Simulation summary

PBEsol ΔSCF on r²SCAN+rVV10 geometries gives a Zn atom (bonded to 2 C, and to O and Zn of the surface) of intact adsorbed ZnMe2 on bare amorphous InGaZnO4 (coverage 0.86 per nm²) (remark: its lab check passed, but had no case like this; one small patch, and a learned potential made the glass; its calibration, in a metal, may not carry over; at best metastable, as a reacted form is lower) a Zn 2p3/2 BE (vs. E_vac of the adsorbate-free surface, one-point calibration to experiment) of 1027.91 eV.

r²SCAN ΔSCF on r²SCAN+rVV10 geometries predicts that a Zn atom (in C2H5O3Zn; bonded to C, and to 2 O of the surface) of the adsorbed product of the step O-ZnEt* + O3 → O-Zn(CH2CH2-OOOH)* (earlier: ZnEt2 binds at O-H and loses Et as C2H6) on hydroxylated wurtzite ZnO(0001) with a bridging OH density of 5.6 × 10¹⁴ cm⁻² (θ = 0.92 nm⁻²) (remark: its lab check passed, but had no case like this; the slab has an unscreened polarization field; the slab's own field lowers the top's lines by roughly 0.2 eV against the substrate's; its calibration, in a metal, may not carry over; the product may have lower forms) has a Zn 2p3/2 BE (vs. E_vac of the adsorbate-free surface, one-point calibration to experiment) of 1024.88 eV.